Computed values

Calculations on substitutional As on the Sb site in triclinic Ni2Sn2Sb [P-1, #2] (substitution level 1/6) with HISS yield an electronic density of states near the Fermi level (within about 0.4 eV) of 0.306 states/eV per atom. With PBEsol, we obtain for MnNi2Al3 [P4/mmm] an electronic density of states near the Fermi level (within about 0.4 eV) of 0.481 states/eV per atom, a spin polarization ratio near the Fermi energy of -15.94 % and a maximum local spin moment of 2.075 μ_B. With HSE06, we obtain for In substituting for Sn (site 1 of 2) in Ni8AgCu4Sn3 [Pmmm] (1 in 6) an electronic density of states near the Fermi level (within about 0.4 eV) of 0.276 states/eV per atom. Calculations on trigonal CoAuCu4Sn6 [P-3m1, #164] with HSE06 yield an electronic density of states near the Fermi level (within about 0.4 eV) of 0.312 states/eV per atom. Calculations on Ni5Si [Cmmm] with r2SCAN yield an electronic density of states near the Fermi level (within about 0.4 eV) of 0.801 states/eV per atom, a spin polarization ratio near the Fermi energy of -45.36 % and a maximum local spin moment of 0.445 μ_B. With r2SCAN+rVV10+SOC, we obtain for substitutional In on the Zn site in rhombohedral Sc4RhNi2Zn [R-3m, #166] (substitution level 1/4) an electronic density of states near the Fermi level (within about 0.4 eV) of 0.617 states/eV per atom. With r2SCAN+rVV10, we obtain for trigonal Fe2Si [P-3m1, #164] (remark: doubtful) an electronic density of states near the Fermi level (within about 0.4 eV) of 0.420 states/eV per atom, a spin polarization ratio near the Fermi energy of 34.55 % and a maximum local spin moment of 2.803 μ_B. With PBEsol, we obtain for monoclinic NiMoAlB2 [C2/m, #12] an electronic density of states near the Fermi level (within about 0.4 eV) of 0.375 states/eV per atom. Calculations on monoclinic V16SiC4 [C2/m, #12] with r2SCAN+D3(BJ)-ATM yield an electronic density of states near the Fermi level (within about 0.4 eV) of 0.716 states/eV per atom. With r2SCAN+rVV10, we obtain for substitutional vanadium on the Sc site (3-fold site) in hexagonal Sc4InN3 [P6_3/mmc, #194] (substitution level 1/24) an electronic density of states near the Fermi level (within about 0.4 eV) of 0.271 states/eV per atom. Calculations on Mn substituting for Cu in Ca2Pt3Cu [R-3m] (1 in 4) with PBEsol yield an electronic density of states near the Fermi level (within about 0.4 eV) of 0.514 states/eV per atom, a spin polarization ratio near the Fermi energy of 2.03 %, a total spin magnetic moment of the cell of 3.813 μ_B and a maximum local spin moment of 3.470 μ_B. Calculations on a neutral Ga antisite on the Zn site in tetragonal YZnGa2 [P4/mmm, #123] (supercell of 32 atoms) with HSE06 yield an electronic density of states near the Fermi level (within about 0.4 eV) of 0.270 states/eV per atom. With r2SCAN+rVV10, we obtain for a neutral Y-on-Al antisite (12-fold site) in YMn2Al5 [I4/mmm] (32-atom cell) an electronic density of states near the Fermi level (within about 0.4 eV) of 0.455 states/eV per atom, a spin polarization ratio near the Fermi energy of -23.51 % and a maximum local spin moment of 3.429 μ_B. With optB86b-vdW, we obtain for a neutral Au monovacancy in rhombohedral PdAu2Zn2 [R-3m, #166] (supercell of 35 atoms) an electronic density of states near the Fermi level (within about 0.4 eV) of 0.256 states/eV per atom. Calculations on a neutral Ge antisite on the In site in hexagonal Zr4InGeN2 [P-6m2, #187] (supercell of 32 atoms) with r2SCAN+D3(BJ) yield an electronic density of states near the Fermi level (within about 0.4 eV) of 0.423 states/eV per atom. With r2SCAN, we obtain for monoclinic SnMoPtSe6 [Cm, #8] an electronic density of states near the Fermi level (within about 0.4 eV) of 0.435 states/eV per atom. Calculations on Al substituting for Ta in TaS2 [R-3m] (1 in 8) with rVV10 yield an electronic density of states near the Fermi level (within about 0.4 eV) of 0.413 states/eV per atom. Calculations on a neutral W monovacancy (next to 8 W) in tetragonal TaW5Mo2 [I4/mmm, #139] (supercell of 32 atoms) with r2SCAN yield an electronic density of states near the Fermi level (within about 0.4 eV) of 0.485 states/eV per atom. With HSE06, we obtain for a neutral Pt vacancy (next to 4 Pt, 7 Zn and 1 Zr) in ZrPt6Zn5 [C2/m] (36-atom cell) an electronic density of states near the Fermi level (within about 0.4 eV) of 0.220 states/eV per atom. With r2SCAN+SOC, we obtain for substitutional Pb on the In site in orthorhombic Au4InBi [Cmcm, #63] (Pb doping level: 25%) (remark: doubtful) an electronic density of states near the Fermi level (within about 0.4 eV) of 0.342 states/eV per atom. With PBEsol, we obtain for a neutral Co antisite on the Zr site in rhombohedral Zr2IrCo [R-3m, #166] (supercell of 32 atoms) an electronic density of states near the Fermi level (within about 0.4 eV) of 0.778 states/eV per atom, a spin polarization ratio near the Fermi energy of -4.79 %, a total spin magnetic moment of the cell of 1.492 μ_B and a maximum local spin moment of 1.346 μ_B. Calculations on a neutral Sn interstitial in NiSn2 [Fm-3m] (24-atom cell) with optB88-vdW (remark: doubtful) yield an electronic density of states near the Fermi level (within about 0.4 eV) of 0.511 states/eV per atom. Calculations on Co substituting for Fe in SrAcFeO4 [I4mm] (1 in 5) with PBEsol yield an electronic density of states near the Fermi level (within about 0.4 eV) of 0.318 states/eV per atom, a spin polarization ratio near the Fermi energy of -36.71 %, a total spin magnetic moment of the cell of 15.52 μ_B and a maximum local spin moment of 2.925 μ_B. Calculations on tetragonal Sc4ZrAg3 [P4/mmm, #123] with OFR2 yield an electronic density of states near the Fermi level (within about 0.4 eV) of 1.060 states/eV per atom. With r2SCAN+rVV10, we obtain for bcc Cr an electronic density of states near the Fermi level (within about 0.4 eV) of 0.700 states/eV per atom. Calculations on Zn substituting for Al in Pd2Au2Al [I4/mmm] (1 in 5) with r2SCAN yield an electronic density of states near the Fermi level (within about 0.4 eV) of 0.273 states/eV per atom. With r2SCAN, we obtain for substitutional Zn on the Si site (10-fold site) in tetragonal W3Si4 [I4/mmm, #139] (Zn doping level: 2.78%) an electronic density of states near the Fermi level (within about 0.4 eV) of 0.225 states/eV per atom. With r2SCAN, we obtain for substitutional Ge on the Bi site (next to 6 Hf) in trigonal Hf3TiBi2P2 [P3m1, #156] (substitution level 1/8) an electronic density of states near the Fermi level (within about 0.4 eV) of 0.398 states/eV per atom. With LDA, we obtain for rhombohedral YSc2N [R-3m, #166] an electronic density of states near the Fermi level (within about 0.4 eV) of 0.986 states/eV per atom. With PBEsol, we obtain for Mg substituting for V in V2GaC [P63/mmc] (1 in 16) an electronic density of states near the Fermi level (within about 0.4 eV) of 0.538 states/eV per atom. With BEEF-vdW, we obtain for Sr2PdAg [P21/m] an electronic density of states near the Fermi level (within about 0.4 eV) of 0.484 states/eV per atom. Calculations on trigonal In2Te3 [P-3m1, #164] with r2SCAN+D3(BJ) yield an electronic density of states near the Fermi level (within about 0.4 eV) of 0.419 states/eV per atom.